Calculated properties

Y3GaO6 in Cmc21, +1% strain along [001], no Poisson relaxation | DFT-PBEsol (remark: doubtful) | reciprocal of the direction-averaged inverse hole effective mass 1.985 m0